Computed values

We ran r²SCAN+rVV10//rev-vdW-DF2 on the reaction SiH3Cl* → SiH3* + Cl* on Si-terminated tetragonal MoSi2(112) precovered with 3.6 (Cp) per nm² (1.65 nm² cell) (remark: the same calculation in rev-vdW-DF2 missed its lab check on clean surfaces' barriers; the barrier may be too high, as the path starts above the reactants' lowest state; the layer rearranges into a higher form than its reference, and a lower one may exist; the search may have missed a lower arrangement of the layer) and found that its activation barrier from the adsorbed reactant is 1.31 eV and its energy of the transition state relative to the gas-phase reactant is 0.99 eV.